Computed values

Formula	Case	Functional	Remark	Result
hydroxylated m-HfO₂(-111) with 2.3 terminal OH, 2.3 bridging OH and 2.3 H₂O per nm²	N atom (in C6H18N3Sn; bonded to 2 C and Sn; accepting an H bond from O) of the adsorbed product of the step O-H* + Sn(NMe2)4 → O-Sn(NMe2)3* + HNMe2, at a coverage of 0.76/nm²	HSE06 ΔSCF on r²SCAN+rVV10 geometries	not checked against measurements; the product may have lower forms	core-level N 1s binding-energy shift (relative to N bonded to 2 C and Sn in gaseous Sn(NMe2)4) -0.81 eV
(10-10) surface of AlN with one NH₂ group bound to each outermost aluminum atom and one hydrogen atom to each outermost nitrogen atom	N atom (in H7N3Ta; bonded to 2 H and Ta; one of 2 alike) of the adsorbed product of the step N-H* + N-Ta(NH2)4* → (N)2Ta(NH2)3* + NH3 (earlier: TaCl5 binds at N-H and loses Cl as HCl, then NH3 replaces the grafted group's Cl with NH2, releasing HCl (four times)), at a coverage of 1.08/nm²	r²SCAN ΔSCF on r²SCAN+rVV10 geometries	not checked against measurements; one NH2 had gained or lost an atom beforehand, which the equation doesn't show; the product may have lower forms	core-level N 1s binding-energy shift (relative to N bonded to 3 H in gaseous NH3) -3.15 eV; initial-state part of the N 1s shift (relative to N bonded to 3 H in gaseous NH3) -0.52 eV; final-state (screening) part of the N 1s shift (relative to N bonded to 3 H in gaseous NH3) -2.63 eV
(100)-oriented Si₀.₅Ge₀.₅ in the 2×1 dimer reconstruction with one chemisorbed Cl at every dimer atom	N atom (in H8NSi3; bonded to 3 Si) of reacted trisilylamine (split into ClH8NSi3 (with Cl from the slab, with no bond to the surface) and H (on Ge)), at a coverage of 0.82/nm²	PBEsol ΔSCF on r²SCAN+rVV10 geometries	not checked against measurements; one random arrangement of the alloy; other products may be lower	core-level N 1s binding-energy shift (relative to N bonded to 3 Si in gaseous SiH3(NSi2H6)) -0.68 eV
A-type lanthanum oxide	substitutional N on the O site complexed with substitutional F on the O site (N_O–F_O), charge 0, on the O site with 6 La at 2.73 Å and the O site with 4 La at 2.37 to 2.45 Å, atom: N with 4 La at 2.33 to 2.41 Å and 3 O at 2.97 to 2.99 Å, part of the defect	PBEsol ΔSCF on r²SCAN geometries	such values missed their lab check	core-level N 1s binding-energy shift (relative to N on O's site at charge -1) 0.14 eV
bare TiN(100)	N atom (in C6H18N3Sn; bonded to 2 C and Sn, and to Ti of the surface; one of 3 alike) of the adsorbed product of the step Sn(NMe2)4 → Sn(NMe2)3* + NMe2*, coverage 0.86 per nm²	PBEsol ΔSCF on r²SCAN+rVV10 geometries	not checked against measurements; the product may have lower forms; the hole is probably overscreened in this small cell	core-level N 1s binding-energy shift (relative to N bonded to 2 C and Sn in gaseous Sn(NMe2)4, after adding the adsorbate-free surface's work function) -1.45 eV